Computed values

crystal; space group; system; theory; remark; result
AlN; P63mc; wurtzite structure, in tension along [2-1-13], other stresses relaxed; RPBE; -; "true tensile stress σ at ε = 15% 33.6 GPa; true tensile stress σ at ε = 17.5% 36.9 GPa; true tensile stress σ at ε = 20% 39.3 GPa; true tensile stress σ at ε = 22.5% 40.3 GPa; true tensile stress σ at ε = 25% 39.4 GPa"
cubic nickel monoaluminide; Pm3̄m; in uniaxial strain normal to (100), lateral lattice held; r2SCAN; run without spin, though a magnetic state lies lower at the highest stress; "true tensile stress σ at ε = 1.2% 2.66 GPa; true tensile stress σ at ε = 3% 6.14 GPa; true tensile stress σ at ε = 6% 11.1 GPa; true tensile stress σ at ε = 9% 15.1 GPa; true tensile stress σ at ε = 12% 18.4 GPa; true tensile stress σ at ε = 15% 21.2 GPa"
gallium monoarsenide; F4̄3m; ordered Be-for-Ga substitution (1 per 8 Ga sites), neutral Ga7BeAs8 cell of symmetry F-43m, in tension along [111], other stresses relaxed; PBEsol; -; "true tensile stress σ at ε = 15% 12.8 GPa; true tensile stress σ at ε = 16.2% 12.7 GPa; true tensile stress σ at ε = 17.5% 12.2 GPa"
Ir; Fm-3m; in uniaxial strain normal to (100), lateral lattice held; PBEsol; past the first instability in r2SCAN; true tensile stress σ at ε = 30% 58.8 GPa
elemental silicon; Fd3̄m; ordered B-for-Si substitution (1 per 16 Si sites), neutral Si15B cell of symmetry F-43m, in tension along [111], other stresses relaxed; RPBE; -; "true tensile stress σ at ε = 15% 18.4 GPa; true tensile stress σ at ε = 15.4% 18.4 GPa; true tensile stress σ at ε = 15.9% 18.5 GPa; true tensile stress σ at ε = 17.5% 18.1 GPa; true tensile stress σ at ε = 20% 15.4 GPa"
cubic cobalt disilicide; Fm3̄m; fluorite-type structure, in uniaxial strain normal to (100), lateral lattice held; PBEsol; past the first instability in r2SCAN; "true tensile stress σ at ε = 27% 32.3 GPa; true tensile stress σ at ε = 30% 33.6 GPa; true tensile stress σ at ε = 33% 34.9 GPa; true tensile stress σ at ε = 36% 35.9 GPa; true tensile stress σ at ε = 39% 36.6 GPa; true tensile stress σ at ε = 42% 37.1 GPa"
gallium mononitride; P6₃mc; ordered Al-for-Ga substitution (1 per 6 Ga sites), wurtzite structure, neutral Ga5AlN6 cell of symmetry P31m, in tension along [0001], other stresses relaxed; PBEsol; -; "true tensile stress σ at ε = 14% 34.7 GPa; true tensile stress σ at ε = 14.6% 34.7 GPa; true tensile stress σ at ε = 15% 34.3 GPa; true tensile stress σ at ε = 15.6% 34.0 GPa; true tensile stress σ at ε = 16.2% 33.3 GPa; true tensile stress σ at ε = 17.5% 27.9 GPa"
cubic indium monophosphide; F4̄3m; in tension along [221], other stresses relaxed; r2SCAN; -; "true tensile stress σ at ε = 1% 1.03 GPa; true tensile stress σ at ε = 2.5% 2.50 GPa; true tensile stress σ at ε = 5% 4.81 GPa; true tensile stress σ at ε = 7.5% 6.86 GPa; true tensile stress σ at ε = 10% 8.65 GPa; true tensile stress σ at ε = 12.5% 10.1 GPa"
TiSi2; Fddd; C54 structure, axes b < a < c, in tension along [001], other stresses relaxed; PBEsol; past the first instability in r2SCAN; "true tensile stress σ at ε = 25% 31.1 GPa; true tensile stress σ at ε = 27.5% 28.9 GPa"
cubic carbon; Fd3̄m; in tension along [110], other stresses relaxed; RPBE; past the first instability in r2SCAN; "true tensile stress σ at ε = 20% 108.8 GPa; true tensile stress σ at ε = 22.5% 110.7 GPa; true tensile stress σ at ε = 25% 110.7 GPa; true tensile stress σ at ε = 27.5% 108.9 GPa; true tensile stress σ at ε = 30% 104.9 GPa"
cubic copper; Fm3̄m; under a constant hydrostatic pressure of 4 GPa, in tension along [100], other stresses relaxed, stress and strain counted from the hydrostatic state; PBEsol; past the first instability in r2SCAN; "true tensile stress σ at ε = 40% 33.4 GPa; true tensile stress σ at ε = 42.5% 33.2 GPa; true tensile stress σ at ε = 45% 32.8 GPa; true tensile stress σ at ε = 47.5% 32.2 GPa"
cubic indium monoantimonide; F4̄3m; in tension along [100], other stresses relaxed; r2SCAN; -; "true tensile stress σ at ε = 15% 6.88 GPa; true tensile stress σ at ε = 17.5% 7.90 GPa; true tensile stress σ at ε = 20% 8.80 GPa; true tensile stress σ at ε = 22.5% 9.50 GPa; true tensile stress σ at ε = 25% 10.0 GPa; true tensile stress σ at ε = 27.5% 10.4 GPa"
cubic ruthenium monoaluminide; Pm3̄m; in tension along [111], other stresses relaxed; PBEsol; -; "true tensile stress σ at ε = 1% 3.20 GPa; true tensile stress σ at ε = 2.5% 7.44 GPa; true tensile stress σ at ε = 5% 13.2 GPa; true tensile stress σ at ε = 7.5% 17.6 GPa; true tensile stress σ at ε = 10% 20.7 GPa; true tensile stress σ at ε = 12.5% 22.9 GPa"
cubic gallium monophosphide; F4̄3m; in tension along [100], other stresses relaxed; PBEsol; -; "true tensile stress σ at ε = 15% 16.0 GPa; true tensile stress σ at ε = 17.5% 18.5 GPa; true tensile stress σ at ε = 20% 20.6 GPa; true tensile stress σ at ε = 22.5% 22.4 GPa; true tensile stress σ at ε = 25% 23.6 GPa; true tensile stress σ at ε = 27.5% 24.5 GPa"
cubic titanium(III) nitride; Fm3̄m; under a constant hydrostatic pressure of 8 GPa, in tension along [100], other stresses relaxed, stress and strain counted from the hydrostatic state; r2SCAN; past the first instability in r2SCAN; "true tensile stress σ at ε = 10% 37.1 GPa; true tensile stress σ at ε = 12.5% 39.7 GPa; true tensile stress σ at ε = 15% 40.5 GPa; true tensile stress σ at ε = 17.5% 40.1 GPa; true tensile stress σ at ε = 20% 38.9 GPa"
cubic aluminium; Fm3̄m; in uniaxial strain normal to (110), lateral lattice held; PBEsol; -; "true tensile stress σ at ε = 1.2% 1.43 GPa; true tensile stress σ at ε = 3% 3.25 GPa; true tensile stress σ at ε = 6% 5.64 GPa; true tensile stress σ at ε = 9% 7.30 GPa; true tensile stress σ at ε = 12% 8.48 GPa; true tensile stress σ at ε = 15% 9.31 GPa"